First-principles data

compound, symmetry, method, result
Sc4Pd2Ag, #166, r2SCAN meta-GGA, first-neighbor distance r(Sc–Pd) 2.76 Å; first-neighbor distance r(Sc–Ag) 2.91 Å
YScPd4Al2, P-6m2, r2SCAN meta-GGA, L* 70; CIE 1976 a* coordinate 19; b* -2; CIELAB chroma C* 19